Simulation summary

Task: estimate the r2SCAN result for MgZnSnO<sub>4</sub> [Imma, #74].
Answer: elastic stiffness C11 235 GPa, elastic stiffness C12 79.4 GPa, elastic stiffness C13 115 GPa, elastic stiffness C22 318 GPa, elastic stiffness C23 122 GPa and elastic stiffness C33 220 GPa

Task: estimate the r2SCAN result for Ti2Pt2In [P4/mbm].
Answer: ε′(633 nm) 0.84 and imaginary part of the dielectric function at 633 nm 26

Task: estimate the r2SCAN+rVV10 result for CaAuBi [P6<sub>3</sub>mc, #186].
Answer: imaginary dielectric function ε<sub>2</sub> (interband only) at 0.5 eV 11, imaginary dielectric function ε<sub>2</sub> (interband only) at 0.75 eV 12, imaginary dielectric function ε<sub>2</sub> (interband only) at 1 eV 12, imaginary dielectric function ε<sub>2</sub> (interband only) at 1.25 eV 13, imaginary dielectric function ε<sub>2</sub> (interband only) at 1.5 eV 14 and imaginary dielectric function ε<sub>2</sub> (interband only) at 2 eV 22

Task: estimate the r2SCAN result for Ba<sub>3</sub>Zn<sub>2</sub>In<sub>2</sub>Sn<sub>4</sub> [P-3m1, #164].
Answer: density of states at the Fermi level 0.099 per eV per atom

Q: What does r2SCAN+rVV10 give for Cs3AuTe [No. 11]?
A: The occupation n_5p per Te atom is 5.4 and the centroid of the occupied Te 5p PDOS (E<sub>VBM</sub> = 0) is -1.61 eV.

Task: estimate the r2SCAN+U result for 2H delafossite silver cobalt oxide.
Answer: hole effective mass in the ab plane 3.4 m_0 and hole effective mass along the c axis 3.6 m_0

Task: estimate the r2SCAN result for Sc<sub>5</sub>Cu<sub>2</sub> [C2/c, #15].
Answer: imaginary dielectric function ε<sub>2</sub> (interband only) at 0.5 eV 40, imaginary dielectric function ε<sub>2</sub> (interband only) at 0.75 eV 36, imaginary dielectric function ε<sub>2</sub> (interband only) at 1 eV 35, imaginary dielectric function ε<sub>2</sub> (interband only) at 1.25 eV 31, imaginary dielectric function ε<sub>2</sub> (interband only) at 1.5 eV 25 and imaginary dielectric function ε<sub>2</sub> (interband only) at 2 eV 18

Q: What does r2SCAN give for the Mössbauer hyperfine parameters of 99Ru in Hf<sub>5</sub>Ru<sub>6</sub>Al [Immm, #71]?
A: The average Mössbauer isomer shift (IS) referenced to ruthenium metal is -0.17 mm/s.

Q: What does r2SCAN+U give for MnTi(SO<sub>4</sub>)<sub>3</sub> [R3c, #161]?
A: The main component V<sub>zz</sub> of the EFG tensor at Mn is -1.04 ×10²¹ V/m², the η of the EFG at Mn is 0.00, the absolute value of eQV_zz/h at the manganese nucleus is 8.33 MHz, the highest NQR transition frequency for Mn is 2.50 MHz, the main component V<sub>zz</sub> of the EFG tensor at Ti is -1.02 ×10²¹ V/m² and the η of the EFG at Ti is 0.00.

Q: What does r2SCAN give for InCr<sub>3</sub>Se<sub>3</sub> [P6<sub>3</sub>/m, #176]?
A: The atomic volume is 22.2 Å^3/atom.

Task: estimate the r2SCAN+rVV10 result for C<sub>14</sub>H<sub>14</sub>Cu<sub>2</sub>I<sub>2</sub>N<sub>4</sub> [C2/c, #15].
Answer: calculated lowest direct bandgap including spin-orbit interaction 1.05 eV

Task: estimate the r2SCAN result for the Mössbauer hyperfine parameters of 193Ir in IrPd<sub>2</sub>Al<sub>4</sub> [Cmmm, #65].
Answer: chemical isomer shift of Ir relative to iridium metal 0.03 mm/s

Task: estimate the r2SCAN result for B19 WIr [Pmma, #51].
Answer: elastic stiffness C11 669 GPa, elastic stiffness C12 201 GPa, elastic stiffness C13 237 GPa, elastic stiffness C22 704 GPa, elastic stiffness C23 179 GPa and elastic stiffness C33 629 GPa

Task: estimate the r2SCAN result for YOsB<sub>4</sub> [Pbam, #55].
Answer: unscreened Drude plasma frequency ħω_p 2.94 eV, lowest bare plasma energy over all polarisations 2.64 eV, energy of the lowest plasmon mode 21.30 eV, solar energy absorption of an opaque layer 56 %, luminous transmittance of a 10 nm thick film 34 % and hyperbolic spectral bandwidth Δ(ħω) 0.00 eV

Task: estimate the r2SCAN+rVV10 shifted to the HSE06 gap result for KCeGaS<sub>4</sub> [P2<sub>1</sub>/m, #11].
Answer: long-wavelength refractive index 2.66, electronic part of the relative permittivity (ε<sub>el</sub>) 7.07, refractive index n (λ = 589 nm) 2.91, optical anisotropy Δn in the long-wavelength limit 0.373, optical anisotropy Δn (589 nm) 0.404 and lowest photon energy with direct absorption coefficient α<sub>dir</sub> ≥ 1 μm⁻¹ 1.27 eV

Q: What does r2SCAN give for ordered CuGa<sub>1.5</sub>Al<sub>0.5</sub> [P-4m2, #115]?
A: The copper 3d density of states at the Fermi energy per eV per copper atom is 0.080, the gallium 4s density of states at the Fermi energy per eV per gallium atom is 0.077, the gallium 4p density of states at the Fermi energy per eV per gallium atom is 0.30 and the aluminum 3p density of states at the Fermi energy per eV per aluminum atom is 0.25.